DFT results

Task: estimate the PBEsol+SOC result for orthorhombic ordered AlAs$_{0.125}$P$_{0.125}$Sb$_{0.75}$ (Amm2, no. 38) (remark: doubtful: it includes the strain energy of another functional's geometry).
Answer: energy of mixing ΔE$_{mix}$ (reference states: Al$_4$PSb$_3$ and Al$_4$AsSb$_3$, both in space group Pmm2) 0.231 meV/atom